Within r²SCAN on HSE06 geometries, Cu on Zn's site next to Na on Zn's site in wurtzite ZnO (P63mc) (charge 0, spin 1, about Cs symmetry) is found to have a combined contribution of all copper atoms to the net spin magnetisation of 0.90 electrons, a combined contribution of all sodium atoms to the net spin magnetisation of 0.00 electrons, a combined contribution of all oxygen atoms to the net spin magnetisation of 1.00 electrons and a combined contribution of all zinc atoms to the net spin magnetisation of 0.10 electrons.